Simulation summary

clean α-Al₂O₃(0001), surface Al atom (bonded to 3 O, and to N of the adsorbate; 0.3 Å above the adsorbate-free surface's top heavy atom; one of 3 alike) beside intact adsorbed W(NtBu)2(NMe2)2, surface concentration Γ = 0.73 nm⁻²
functional: HSE06 ΔSCF on r2SCAN+rVV10 geometries
remark: its lab check passed, but had no case like this; its calibration, in a metal, may not carry over
Al 2p3/2 core-electron binding energy (CEBE) from the adsorbate-free substrate's vacuum level on a scale anchored to one measured line: 78.13 eV

uncovered (110) face of molybdenum, C atom (in C6H5CoO; bonded to O and Co, and to 3 Mo of the surface) of the adsorbed product of the step CoCp(CO)2 → Co(C5H5)(CO)* + CO*, surface concentration Γ = 0.89 nm⁻²
functional: r2SCAN ΔSCF on r2SCAN+rVV10 geometries
remark: its lab check passed, but had no case like this; the product may have lower forms
C 1s core-level binding energy (CLBE, Fermi-level reference, aligned to one measured peak): 284.40 eV

interstitial oxygen at the Σ = 5 (310)[001] symmetrical tilt grain boundary in fluorite-type NiSi₂, areal solute density 1/0.92 nm⁻²
functional: DFT-PBEsol
remark: not checked against measurements; the fracture surfaces are metastable; the cut leaves faces that lie above the crystal's plain ones
Rice-Wang change in work of separation per solute atom, solute at its most stable site on either fracture surface (negative if embrittling): -1.28 eV

coincidence interface of Rh(111) with two sheets of graphene, near-coincidence match of 13:16 surface cells, in-plane rotation 13.9°, misfit accommodated by straining graphene -1.6% and -1.6%
functional: RPBE+D4
remark: the same calculation in r2SCAN missed its lab check; an idealized interface; its dispersion energy is unsure
work of adhesion: 1.00 J/m2